With r2SCAN+rVV10, we obtain for a neutral In vacancy defect in Sc2InN3 (P-3m1, no. 164) (supercell size: 48 atoms) (remark: doubtful: the moment doesn't fit the electron count, so bands are partly filled on this k-mesh) a total spin magnetic moment of the cell of 1.998 Bohr magnetons and a maximum local spin moment of 0.222 Bohr magnetons.
With HSE06@PBE, we obtain for the (010) surface of Ge2SiN4 (P21/m) (6.1 Å film) a computed smallest valence-to-conduction band gap at the same k-point of 2.504 eV.
Calculations on the (001) surface of rock-salt NaBr (Fm-3m) (12.1 Å film) with DFT (r2SCAN) (remark: doubtful: it includes the strain energy of another functional's geometry) yield a γ_surf of 0.17 J/m². In experiments on it, the surface energy is 0.178 J/m² ((001) face, extrapolated to 0 K, cleavage or contact angle).
Calculations on a (0 0 1) slab of iridarsenite (IrAs2) (film thickness 11.4 Å) with DFT-PBE (remark: doubtful: it includes the strain energy of another functional's geometry) yield a γ_surf of 1.19 J/m².
With PBEsol0, we obtain for Ge3Si3N8 (P-6) a computed largest eigenvalue gap in the neighborhood of the Fermi level of 5.380 eV and a computed E_gap (HOMO-LUMO) of 5.380 eV.
Calculations on the (001) surface of CrSi (P213) (6.8 Å film) with PET-OMat-S (machine-learned potential) yield a γ_surf of 2.16 J/m².
With DFT-PBE, we obtain for a (10-10) slab of Ti (thickness ≈ 11 Å, Al substituted for the outermost Ti) a computed Eg of 0.00 eV.
With DFT (r2SCAN), we obtain for the HfMoN2 (11-20) surface (P-6m2, no. 187) (film thickness 4.5 Å) (remark: doubtful: it includes the strain energy of another functional's geometry) a γ_surf of 1.74 J/m².
With DFT-PBE, we obtain for the (100) surface of rutile SnO2 (P42/mnm) (9.7 Å film) an E_vac − E_VBM of 8.02 eV. Experiment gives SnO2 (P42/mnm) an ionisation energy of 8.6 eV.
Calculations on YGaAl2O6 (R3, no. 146) with MACE-MPA-0+D3(BJ) (machine-learned potential) yield a Voigt–Reuss–Hill shear modulus of 86.27 GPa, a VRH Young's modulus of 223.8 GPa, a highest phonon frequency at q = 0 for the cell used in the calculation of 722.7 cm^-1, a mixing enthalpy with respect to R32 GaAlO3 and R32 YAlO3 of -7.398 meV/atom, a Hill-averaged Poisson ratio of 0.297 and a vL (polycrystal) of 7.682 km/s.
Calculations on ordered Cd0.75Zn0.25Se (P-43m, no. 215) with HSE06@PBE yield a computed largest eigenvalue gap in the neighborhood of the Fermi level of 1.561 eV and a computed E_gap (HOMO-LUMO) of 1.561 eV.
Calculations on a (0001) slab of 4H diamond (C) (H-passivated thin film, t = 12.4 Å) with PW91 yield an electron affinity of 0.92 eV.
With rev-vdW-DF2, we obtain for the ordered In0.5Ga0.5S (1 0 0) surface (Pmn21, no. 31) (film thickness 7.5 Å) (remark: doubtful: it includes the strain energy of another functional's geometry) a γ_surf of 0.65 J/m².
Calculations on the ordered Hf0.5Ti0.5O2 (1 0 0) surface (C2/m, no. 12) (film thickness 12.2 Å) with DFT-PBE yield a computed Eg of 2.25 eV. In the lab, Hf0.5Ti0.5O2 (orthorhombic, Pbcn) shows an optical gap of 3.42 eV (film, as deposited, indirect allowed transition, XPS Hf:Ti 0.48:0.52, optical absorption).
With DFT-PBEsol, we obtain for the InSb-I (1 1 0) surface (film thickness 9.2 Å) a computed smallest valence-to-conduction band gap at the same k-point of 0.798 eV. Measurements on bulk InSb (ZnS type, F-43m) find a band gap of 0.17 eV (298 K).
With AM05, we obtain for a neutral O self-interstitial in bixbyite In2O3 (Ia-3, no. 206) (supercell size: 40 atoms) a computed largest eigenvalue gap in the neighborhood of the Fermi level of 0.396 eV and a computed E_gap (HOMO-LUMO) of 0.396 eV. Experimentally, undoped In2O3 (cubic bixbyite, Ia-3) has an optical gap of 3.75 eV.
Calculations on ordered Sn0.5Ge0.5SSe (C2/m, no. 12) with r2SCAN+D3(BJ) yield an atomic volume of 23.3 Å³/atom.
Calculations on ordered Sn0.75Si0.25 (P-4m2, no. 115) with DFT (LDA) yield a N(E) within ~0.4 eV of EF of 0.050 states/eV per atom and a highest phonon frequency at q = 0 for the cell used in the calculation of 332.4 cm^-1.
Calculations on CdAlInTe4 (I-4, no. 82) with DFT-PBE yield a computed Eg of 1.24 eV.
With DFT-PBE, we obtain for the (110) surface of ScAg2Al (Fm-3m) (9.2 Å film) a N(E) within ~0.2 eV of EF of 0.551 states/eV per atom.
With DFT-PBEsol, we obtain for ordered Al0.8Ga0.2P0.8Sb0.2 (Cm, no. 8) (remark: doubtful: it includes the strain energy of another functional's geometry) a mixing enthalpy with respect to Imm2 Ga5P4Sb and Imm2 Al5P4Sb of 9.633 meV/atom.
With DFT-PBEsol, we obtain for an As-on-Si substitution (next to 1 Si) in Ba5Si3 (P4/ncc, no. 130) (substitution level 1/12) a N(E) within ~0.4 eV of EF of 0.626 states/eV per atom.
Calculations on ordered CuBr0.5I0.5 (P3m1, no. 156) with HSE03 yield a computed Eg of 1.98 eV.
With DFT-PBEsol, we obtain for a Cd-on-Ga substitution (site 1 of 4) in Ga4Al2P5As (Pmm2, no. 25) (12.5% Cd-doped) a computed largest eigenvalue gap in the neighborhood of the Fermi level of 1.205 eV and a computed E_gap (HOMO-LUMO) of 0.000 eV.
With DFT-PBE, we obtain for Mo6CoAl (Pm-3) a N(E) within ~0.4 eV of EF of 0.936 states/eV per atom, a spin polarization near the Fermi level of -9.84 % and a maximum local spin moment of 0.451 Bohr magnetons.
Calculations on a sheet of ZrSSe (P3m1) (3 layers) with rev-vdW-DF2 (remark: doubtful) yield an electron affinity of 5.39 eV.
Calculations on the Si-III (1 1 0) surface (H-passivated thin film, t = 9.4 Å) with DFT-PBE yield an E_vac − E_VBM of 4.53 eV.
Calculations on the TaC (10-10) surface (P63mc, no. 186) (film thickness 14.7 Å) with DFT-PBEsol yield a work function φ of 4.80 eV. Experiment gives TaC (Fm-3m) a work function of 3.8 eV.
With DFT (r2SCAN), we obtain for the RuNiGe2 (0 1 0) surface (Pmn21, no. 31) (film thickness 11.2 Å) a work function φ of 4.51 eV.
Calculations on a Pb-on-Hf substitution in ordered Hf0.5Zr0.5N (Pmma, no. 51) (12.5% Pb-doped) with DFT-PBE yield a N(E) within ~0.4 eV of EF of 0.268 states/eV per atom.
With DFT (r2SCAN), we obtain for the WC-type MoN (11-20) surface (P-6m2, no. 187) (film thickness 12.8 Å) a γ_surf of 2.05 J/m².
Calculations on neutral C on the N site in HfNbCN (R3m, no. 160) (relative to the pure elements, supercell of 28 atoms) with PET-OMat-S (machine-learned potential) yield an E_f of 1.33 eV.